- bcc Mo Σ3 (111)[11̄0] symmetric tilt grain boundary containing Pt solute, 1 solute atom per 0.69 nm²: RPBE (remark: the same calculation in r2SCAN missed its lab check) segregation energy from a substitutional site in bulk Mo (negative if bound) (most stable site) -1.33 eV